C$_{12}$H$_{12}$ClCuN$_4$O$_4$S$_4$ (No. 2) was studied in r2SCAN+rVV10, where its heat of formation equals 0.05 eV atom⁻¹.